Computed values

Crystal; Functional; Result
lanthanum(111) (Fm3̄m)/molybdenum disulfide (0001) (P6₃/mmc) interface; r2SCAN+rVV10; "shortest interfacial contact distance 2.89 Å; interface dipole potential -1.44 eV"
PtCoO₂(0001) (R3̄m)/scandium disilicate (110) (C2/m) interface; r2SCAN+rVV10; "shortest interfacial contact distance 2.03 Å; interface dipole potential 0.360 eV"
Ga₀.₂₅Al₀.₇₅N/Ga₀.₁₈₇₅Al₀.₈₁₂₅N heterojunction, strained to GaN (0001); HSE06 with spin–orbit coupling; "CBO (Ga0.1875Al0.8125N relative to Ga0.25Al0.75N) 0.100 eV; calculated band gap of Ga0.25Al0.75N 4.54 eV; calculated band gap of Ga0.1875Al0.8125N 4.67 eV"
Ba₄As₂O(001) (I4/mmm)/InSbS₃(001) (Pnma) interface; r2SCAN+rVV10; "separation work 0.858 J/m^2; shortest interfacial contact distance 2.53 Å; interface dipole potential -1.38 eV"